Computed values

Within PET-OMat-S (machine-learned potential), Cd₄S₃Se (Cm, #8) (remark: without LO-TO splitting) is found to have an ω_max(Γ) of 271 cm⁻¹. RbBaAs (P6₃/mmc, #194) was studied in PET-OMat-S (machine-learned potential), where its ΔEf equals -0.7 eV/atom. Mg₃TaRh₄ (R3̄m, #166) was studied in HSE06, where its N(E) within ~0.2 eV of EF equals 0.242 states/eV per atom. Mg₂YAg (F4̄3m, #216) was studied in rev-vdW-DF2, where its V/N equals 22 A^3/atom.